Simulation summary

Q: What does RS-DDH give for a sulfur substitutional on chlorine in SrH₄O₂Cl₂ (C2/c) (1 in every 8 substituted)?
A: The theoretical ε(lowest unoccupied) − ε(highest occupied) is 3.877 eV, the net spin magnetisation per cell is 1 Bohr magnetons and the maximum local spin moment is 0.529 Bohr magnetons.

Q: What does DFT-HSE06 give for P substituting for Te (site 1 of 5) in Cd6STe5 (P3m1) (1 in 15)?
A: The theoretical ε(lowest unoccupied) − ε(highest occupied) is 0.000 eV.

Q: What does DFT-r2SCAN give for a gallium substitutional on tin (site 1 of 3) in Sn₃Ge₁₃ (Cm) (1 in every 6 substituted)?
A: The theoretical ε(lowest unoccupied) − ε(highest occupied) is 0.000 eV.

Task: estimate the DFT-PBEsol result for a sulfur substitutional on oxygen in FeLiC₂O₆ (R-3) (1 in every 24 substituted) (remark: not the ground state).
Answer: theoretical ε(lowest unoccupied) − ε(highest occupied) 0.085 eV

Q: What does DFT-PBEsol give for a niobium substitutional on silicon in stannite ZnCu₂SiTe₄ (1 in every 4 substituted) (remark: doubtful: the moment doesn't fit the electron count, so bands are partly filled on this k-mesh)?
A: The theoretical ε(lowest unoccupied) − ε(highest occupied) is 0.000 eV.

Task: estimate the SCAN0 result for Li substituting for Nb in fergusonite YNbO4 (C2/c) (1 in 8).
Answer: theoretical ε(lowest unoccupied) − ε(highest occupied) 3.921 eV, net spin magnetisation per cell 4 Bohr magnetons and maximum local spin moment 0.741 Bohr magnetons

Q: What does DFT (LDA) give for a sulfur substitutional on phosphorus in TaP (I4₁md) (1 in every 18 substituted)?
A: The theoretical ε(lowest unoccupied) − ε(highest occupied) is 0.000 eV.

Task: estimate the DD-RSH-CAM result for Ti substituting for Mg in MgC2 (P42/mnm) (1 in 16).
Answer: theoretical ε(lowest unoccupied) − ε(highest occupied) 2.303 eV, net spin magnetisation per cell 2 Bohr magnetons and maximum local spin moment 1.426 Bohr magnetons

Task: estimate the DFT (LDA) result for a neutral rubidium vacancy (site 1 of 2) in Rb₂Po₃ (Cc) (supercell size: 30 atoms).
Answer: theoretical ε(lowest unoccupied) − ε(highest occupied) 0.000 eV

Q: What does DFT-HSE06 give for a lead substitutional on gallium in GaInLi₂S₄ (I-4) (1 in every 4 substituted)?
A: The theoretical ε(lowest unoccupied) − ε(highest occupied) is 0.000 eV.

Task: estimate the DFT-HSE06 result for V substituting for Sn in rock-salt SnTe (Fm-3m) (1 in 16).
Answer: theoretical ε(lowest unoccupied) − ε(highest occupied) 0.092 eV, net spin magnetisation per cell 3 Bohr magnetons and maximum local spin moment 2.877 Bohr magnetons

Q: What does GAM give for Cu substituting for Mn (site 2 of 2) in MnSb2Te4 (P-1) (1 in 4) (remark: not the ground state)?
A: The theoretical ε(lowest unoccupied) − ε(highest occupied) is 0.000 eV.

Task: estimate the DFT-HSE06 result for N substituting for O (5-fold site) in Li3TaO4 (P2/c) (1 in 16).
Answer: theoretical ε(lowest unoccupied) − ε(highest occupied) 1.935 eV and maximum local spin moment 0.529 Bohr magnetons

Q: What does DFT-PBEsol give for Al₂B₆N₅P₃ (P3m1)?
A: The theoretical ε(lowest unoccupied) − ε(highest occupied) is 0.000 eV.

Task: estimate the DD-r2SCANH result for a germanium substitutional on copper in wurtzite-stannite CdCu₂SiS₄ (1 in every 8 substituted).
Answer: theoretical ε(lowest unoccupied) − ε(highest occupied) 1.091 eV, net spin magnetisation per cell 1 Bohr magnetons and maximum local spin moment 0.320 Bohr magnetons

Task: estimate the DSH result for a neutral cadmium vacancy in cubic CdO₂ (Pa-3) (supercell size: 24 atoms).
Answer: theoretical ε(lowest unoccupied) − ε(highest occupied) 0.000 eV